Calculated properties

- ordered In0.5Ga0.5As (#8), gallium-site germanium (GeGa) (site 2 of 2), dopant: Ge, 12.5%: PBE (remark: doubtful: the cell isn't fully relaxed) theoretical energy separation between the highest filled and lowest empty states 0.000 eV